Calculated properties

We ran PET-OMAD-S (machine-learned potential) on rhombohedral BaMgAgGa (R3m, No. 160) and found that its single-crystal elastic constant C44 is 7.34 GPa, its isotropic Poisson ratio (VRH) is 0.315, its longitudinal sound velocity v_l (polycrystalline) is 3.197 km/s, its transverse acoustic velocity v_T in polycrystalline form is 1.663 km/s and its elastic-constant Debye temperature T_D is 183.4 K.